First-principles data

Mg6SeS5 in Pm by r2SCAN+rVV10 => conduction-band effective mass 0.26 m0
monoclinic SnCl₂ in C2/m by HSE06 => conduction-band effective mass 0.44 m0
K2PbSeTe in P21/m by PBEsol => conduction-band effective mass 0.36 m0
triclinic Ag₂CdSiSeTe₃ in P1 by r²SCAN => conduction-band effective mass 0.11 m0
rhombohedral KNaSrCaBr₆ in R3 by LDA => conduction-band effective mass 0.33 m0
cubic CoPTe in P2₁3 by HSE06 => conduction-band effective mass 1.47 m0
Ag2Zn2TeO6 in C2/m by r2SCAN+rVV10 => conduction-band effective mass 0.45 m0
WSSe in Pm, sheet, 4 layers by HISS => conduction-band effective mass 0.40 m0
tetragonal FrK₂NbO₄ in I4̄2m by r²SCAN => conduction-band effective mass 0.52 m0
hexagonal Ba₂PbBr₃I₃ in P6̄2m by r²SCAN => conduction-band effective mass 0.72 m0
cubic Mg₃BeC₂ in Pn3̄m by HSE06 => conduction-band effective mass 0.26 m0
H2P2ZrO6 in P-3, sheet, 2 layers by HISS => conduction-band effective mass 0.93 m0
triclinic BaAu₂SnSeS₃ in P1 by r²SCAN => conduction-band effective mass 0.41 m0
orthorhombic Rb₂TiSb₂ in Ibam by PBEsol (remark: doubtful: the gap is so narrow that the bands may be inverted) => conduction-band effective mass 1.33 m0
trigonal MgMn₂O₈ in P3̄m1, 2D sheet, 1-layer slab by r2SCAN+rVV10 => conduction-band effective mass 5.17 m0
monoclinic Cd₃SSeTe in Cc by r²SCAN => conduction-band effective mass 0.11 m0